First-principles data

1. WMo$_2$S$_2$Se$_4$ [#8]: GGA-PBEsol (remark: doubtful: it includes the strain energy of another functional's geometry) energy of formation -0.74 eV/atom
2. Sr$_2$CuInO$_3$Te [#129]: MACE-MPA-0 (machine-learned potential) energy of formation -1.81 eV/atom